crystal & symmetry & system & theory & result \\
\hline
Zr2Rh3Ir3 & Pmmm & - & r²SCAN & energy of formation -0.77 eV/atom \\
CaY2S4 & Pnma & - & r²SCAN & electron mass (along b) 0.30 m_e; electron mass (along a) 0.61 m_e; electron mass (along c) 1.3 m_e \\
Mg$_6$IrIn$_2$ & No. 71 & - & r²SCAN & interband ε2 (3 eV) 13; interband ε2 (5 eV) 3.5 \\
La$_3$CuAg & No. 63 & - & r²SCAN & calculated band gap 0.00 eV \\
KInF$_3$ & No. 12 & - & r²SCAN & quadrupole coupling size (In) 355 MHz; highest NQR line (In) 59.1 MHz \\
Yb$_5$Ir$_3$ & No. 130 & recoil-free γ-ray resonance absorption by iridium-193 & r²SCAN & mean isomer shift against Ir metal 2.36 mm/s \\
Ni$_2$AuSn & No. 59 & - & r²SCAN & nearest neighbours (Ni–Sn) 2.62 Å; nearest neighbours (Ni–Au) 2.64 Å \\
Y2PdCu3Ge4 & P-4m2 & - & r²SCAN & resistivity times mean free path along worst axis 20.3 ×10⁻¹⁶ Ω m² \\
BiGa(SeO$_3$)$_3$ & No. 19 & - & r²SCAN & nearest neighbours (Se–O) 1.69 Å; nearest neighbours (Ga–O) 1.94 Å; nearest neighbours (Bi–O) 2.21 Å \\
Gd4N2Se3 & C2/m & - & r²SCAN & electrons per atom (filled shells, Se 4p) 4.7; band centre from the valence band top (filled shells, Se 4p) -2.12 eV \\
Y$_2$MgIr$_4$Ge$_3$ & No. 115 & - & r²SCAN & field gradient Vzz (Y) 3.39 ×10²¹ V/m²; field gradient's asymmetry (Y) 0.06; field gradient Vzz (Mg) -0.59 ×10²¹ V/m²; field gradient's asymmetry (Mg) 0.00; quadrupole coupling size (Mg) 2.85 MHz; highest NQR line (Mg) 0.854 MHz \\
Pu2Cl5 & C2/c & - & r²SCAN+U & other spins edge below the valence band top 3.60 eV; other spins edge above the conduction band bottom 2.24 eV \\
LaMg$_6$Ag$_6$ & No. 71 & - & r²SCAN & reflectance (450 nm) 65 %; reflectance (550 nm) 71 %; reflectance (633 nm) 78 %; reflectance (650 nm) 78 % \\
CaHfSb & No. 129 & - & r²SCAN+rVV10 & states at the Fermi level 0.29 per eV per atom \\
K$_2$In$_3$ & No. 139 & - & HSE06 & calculated band gap 0.48 eV \\
Zn$_2$SnF$_6$ & No. 162 & - & r²SCAN & electron mass (in the ab plane) 0.59 m_e; electron mass (along c) 0.52 m_e \\
YRhP & No. 187 & - & r²SCAN & reflectance (450 nm) 47 %; reflectance (550 nm) 53 %; reflectance (633 nm) 59 %; reflectance (650 nm) 60 % \\
Ba$_2$Mn$_2$OSe$_2$F$_2$ & No. 139 & - & r²SCAN & field gradient Vzz (Ba) 0.39 ×10²¹ V/m²; field gradient's asymmetry (Ba) 0.00; quadrupole coupling size (Ba) 2.22 MHz; highest NQR line (Ba) 1.11 MHz; field gradient Vzz (Mn) -6.79 ×10²¹ V/m²; field gradient's asymmetry (Mn) 0.12 \\
Ti2Ta5 & I4/mmm & - & r²SCAN & states at the Fermi level per eV per atom of its element (Ti 3d) 1.23; states at the Fermi level per eV per atom of its element (Ta 5d) 1.02 \\
Na$_2$SnGeCl$_6$ & No. 146 & - & r²SCAN+rVV10 & distance to the next valence band 0.64 eV \\
Sc4Rh3Pd & R-3m & - & r²SCAN & reflectance (450 nm) 28 %; reflectance (550 nm) 45 %; reflectance (633 nm) 57 %; reflectance (650 nm) 57 % \\
Ca$_3$YTi$_4$O$_{12}$ & No. 6 & - & r²SCAN+U & bulk modulus 188 GPa \\
SiTe$_2$ (silicon ditelluride) & No. 122 & - & r²SCAN+rVV10 & distance to the next valence band 0.40 eV \\
Sc$_3$MnRh$_4$ & No. 166 & - & r²SCAN & mean Bader basin volume (Sc) 9.8 Å³; mean Bader basin volume (Mn) 12.1 Å³; mean Bader basin volume (Rh) 21.4 Å³ \\
Rb₂Pb₂USe₆ & C2/m & - & r²SCAN+rVV10 & energy above hull 50 meV/atom; cohesive energy 3.83 eV/atom; density 5.75 g/cm³; formation energy with spin-orbit coupling -1.072 eV/atom \\
Ba$_2$Ir$_2$Zn$_3$Ga & No. 8 & - & r²SCAN & energy of formation -0.40 eV/atom \\
Ni3RhAs8 & P2/m & - & r²SCAN & elastic constant (C44) 56.9 GPa; elastic constant (C55) 101 GPa; elastic constant (C66) 98.2 GPa; elastic constant (C15) -3.6 GPa; elastic constant (C25) -1.6 GPa; elastic constant (C35) 3.2 GPa \\
CaNb$_4$O$_{11}$ & No. 182 & - & HSE06 & calculated band gap 4.24 eV \\
Hf$_9$InSn$_2$ & No. 123 & - & r²SCAN & width of hyperbolic range 0.00 eV; mean interband ε2 from 800 to 2500 nm 48 \\
AgScSnS$_3$ & No. 62 & - & r²SCAN & mean Bader charge (Ag) 0.36 e; mean Bader charge (Sc) 1.87 e; mean Bader charge (Sn) 1.10 e; mean Bader charge (S) -1.11 e \\
ordered CoIn$_{0.5}$Ga$_{0.5}$ & No. 123 & - & r²SCAN & reflectance (450 nm) 44 %; reflectance (550 nm) 45 %; reflectance (633 nm) 49 %; reflectance (650 nm) 51 % \\
CsNiVBr$_6$ & No. 5 & - & r²SCAN+U+rVV10 & energy of formation -1.12 eV/atom \\